Computed values

Sc4Mn4SiGe3 (#6) by r²SCAN (remark: not the ground state) => density of states within about 0.4 eV of the Fermi level 0.647 states/eV per atom, spin polarisation near the Fermi level -31.79 %, largest spin moment on one atom 3.823 μB, energy of mixing from ScMnSi and ScMnGe in the Pnma structure 0.474 meV/atom
Sr6Ga5N (#167) by vdW-DF2 => density of states within about 0.4 eV of the Fermi level 0.434 states/eV per atom
Y2CuAl3 (#194) by BEEF-vdW => density of states within about 0.4 eV of the Fermi level 0.645 states/eV per atom
SbPTe3 (#12) by r2SCAN+D4 => density of states within about 0.4 eV of the Fermi level 0.143 states/eV per atom